Within HSE06 on r2SCAN geometries, a Zn atom (neighbours O at 1.90, 1.94 and 2.23 Å; H at 1.60 Å; nearest metal Zn at 2.84 Å; 1.6 Å from the defect) at interstitial H (charge -1; as H on metal; nearest metals Zn at 1.6 Å, Zn at 2.0 Å, Zn at 2.6 Å, Ga at 3.1 Å and Ga at 3.2 Å) in amorphous InGaZnO4 of low density (5.53 g/cm³) (remark: such values missed their lab check; a learned potential made the glass; usually not the lowest form at this charge) is found to have a ⁶⁷Zn quadrupole coupling C_Q (eQV_zz/h) of 38.5 MHz and an asymmetry η$_Q$ of the quadrupole coupling tensor of 0.48.